| formula | space group | system | method | substitutional energy [eV] |
|---|---|---|---|---|
| Cd4HgZn3Se8 | P3m1 | As substituting for Se (site 4 of 8), 1 in 24 | r2SCAN meta-GGA | 2.18 |